compound  symmetry  system  theory  result
Sn2Te3  R-3m  -  r2SCAN+rVV10  bulk modulus B0 34 GPa
Rb6CaF8  Fm-3m  -  r²SCAN  volume per atom 23.0 Å³ per atom
ZrNbO3N  P21/c  -  HSE  ε∞ 6.52; lowest optical phonon frequency ω_opt(Γ) 97 cm-1; maximum zone-center phonon frequency with LO-TO splitting 850 cm-1
Sm4Ti3O12  #148  temperature: 300  HSE  highest principal lattice thermal conductivity at 300 K from the Peierls–Boltzmann equation with the HSE06 hybrid functional 1.74 W m-1 K-1; average isotopically pure lattice thermal conductivity at 300 K (BTE, HSE06) 1.66 W m-1 K-1; τ_4ph⁻¹/τ_tot⁻¹ for heat-carrying phonons at T = 300 K (HSE06, Boltzmann equation) 26.2 %; phonon mean-free-path at a normalised accumulated thermal conductivity of 0.5 at 300 K (Peierls–Boltzmann equation, HSE06) 1.0 nm; HSE06 lattice thermal conductivity in the a direction at 300 K from the phonon BTE 1.74 W m-1 K-1; phononic thermal conductivity κph parallel to the crystallographic b axis at 300 K from the BTE at the HSE06 level 1.74 W m-1 K-1
MgZr  #221  -  r²SCAN  net magnetic moment μ 0.00 Bohr magnetons per atom
tetragonal Mn2B  #140  -  r²SCAN  bulk modulus B0 218 GPa
LuCuTe2  #156  -  HSE  theoretical energy band gap 1.27 eV
Mg10N  P-3m1  -  phonons alone in r2SCAN, at 300 K  electron MFP at 300 K from r²SCAN 18.8 nm
K2AuAsS4  P21/m  -  r2SCAN+rVV10  volume per atom 26.2 Å³ per atom
YZrNbB6  #160  -  r²SCAN  formation energy -0.86 eV per atom
Cu2Ti2SnO8  C2/m  -  r2SCAN+U  ρ_calc 5.19 g/cm3; E_hull (compound itself excluded from the hull) 135 meV atom⁻¹
Ba6NiHf5O18 (10-17)  #166  NM calculation  r2SCAN+rVV10  surface energy 1.40 J/m2
ScRu2Sb (210)  #225  -  GGA-PBEsol  surface energy 2.26 J/m2
SrYAlTiO6 (02-21)  #146  -  r²SCAN  surface energy 1.27 J/m2
NaAg3Sc4S8  #166  -  r²SCAN  bulk modulus B0 76 GPa
BaTlBi  #156  temperature: 300, bands: hse06, carriers: holes, doping: 19  r2SCAN's bands fitted to HSE06's (with spin-orbit coupling)  SOC-included HSE06 gap of the input bands 0.19 eV
Pb3Cu8ZnO8  #3  -  r2SCAN+U  formation energy -0.87 eV per atom
orthorhombic MgGeN2  Pna21  -  r²SCAN  volume per atom 11.8 Å³ per atom
spinel GeSi2N4  -  -  GGA-PBEsol  ρ_calc 4.99 g/cm3; E_hull (compound itself excluded from the hull) 16 meV atom⁻¹
Dy4PbSb3 (100)  #221  -  r²SCAN  surface energy 0.66 J/m2
K3C4S  #166  -  r2SCAN+rVV10  bulk modulus B0 33 GPa
LaScSe3  #62  -  r²SCAN  mean linear thermal expansion coefficient at 300 K within the full quasi-harmonic approximation (r2SCAN) 12.1 ppm/K; absolute ratio of negative- to positive-Grüneisen mode contributions to thermal expansion at 300 K, calculated with r²SCAN 1 %
Pd2Ga2O7 (20-1)  #12  -  r²SCAN  surface energy 0.86 J/m2
Ag2FeSnS4  #82  -  r²SCAN  site magnetic moment (max.) 3.27 μ_B; saturation magnetic polarisation Js 0.00 T; energy advantage of parallel spin alignment over the best alternative arrangement -12 meV per magnetic atom